Simulation summary

* VTa2Mo (P4/mmm): PBEsol density 13.34 g/cm³, mean distance to the nearest neighbour 2.736 Å, lattice constant a 3.165 Å, lattice constant c 6.324 Å, mean distance from the V site to its 14 nearest neighbours 2.917 Å